DFT results

formula & space group & measured & method & remark & net magnetic moment μ [μ_B/atom] \\
\hline
Zn2Pt2SnO8 & Pnnm & - & r2SCAN & - & 0.00 \\
HfTa$_9$Nb$_2$C$_6$ & Cm & - & r2SCAN & - & 0.00 \\
Na$_2$Mg$_3$Te$_4$ & Pm & - & r2SCAN & - & 0.00 \\
Ti$_2$Ta & I4/mmm & - & LDA & - & 0.00 \\
Mg2As2Te2S3 & P-3m1 & - & r2SCAN+rVV10 & - & 0.00 \\
DyZrHg2 & Fm-3m & - & r2SCAN & 4f moments left out; the magnetic order is undecided & 0.28 \\
La$_6$Cu$_7$ScO$_{14}$ & R-3 & - & r2SCAN & - & 0.00 \\
Rb$_7$GaP$_8$O$_{24}$ & P1 & - & r2SCAN+rVV10 & - & 0.00 \\
Zr$_3$Mo$_3$GeC$_5$ & R3m & - & PBEsol & - & 0.00 \\
Cs$_8$AuTl$_6$In$_5$ & C2/c & - & r2SCAN+rVV10 & - & 0.00 \\
Ba2GaO2N & C2/c & - & r2SCAN & - & 0.00 \\
NaMgPdAgBiSb & R3m & - & r2SCAN+rVV10 & - & 0.00 \\
TiTaN3 & R-3 & - & r2SCAN & - & 0.00 \\
titanium(III) oxide (Ti$_2$O$_3$) & P-1 & - & r2SCAN+U & - & 0.00 \\
Sr2FeMoO6 & I4/m & saturation moment per atom 0.3 μB (double perovskite, approximate, low temperature) & r2SCAN & - & 0.40 \\
Sc$_2$TaAs$_2$N & P6$_3$/mmc & - & r2SCAN+rVV10 & - & 0.00 \\
Mg$_2$ZnBN$_3$ & P6$_3$/mmc & - & r2SCAN & - & 0.00 \\
Li3CoTa2O8 & C2/m & - & r2SCAN+rVV10 & - & 0.00 \\
BeAl$_2$SiO$_6$ & I4$_1$/amd & - & r2SCAN & - & 0.00 \\
BeGa2O4 & I-42d & - & HSEsol & - & 0.00 \\
ThTeSe$_2$ & P2$_1$/m & - & vdW-DF-cx & - & 0.00 \\
TlBi & R-3m & - & r2SCAN & - & 0.00 \\
FeTi$_2$NbO$_8$ & Amm2 & - & r2SCAN+U & - & 0.00 \\
Cl₂FGaO₃S & P1 & - & r2SCAN+rVV10 & - & 0.00 \\